Calculated properties

Within RPBE on r2SCAN geometries, Pd impurity in Ni<sub>2</sub>Si (Pnma, orthorhombic) (rich limits set by the pure elements or spontaneous vacancies, ignoring other compounds) (remark: the same calculation in r2SCAN missed its lab check) is found to have an equilibrium E<sub>a</sub> for Ni-vacancy-assisted diffusion from the ground-state site, Ni-rich of 2.23 eV and an equilibrium activation energy Q for diffusion via Ni vacancies in the Si-rich limit, measured from its lowest-energy site of 1.46 eV.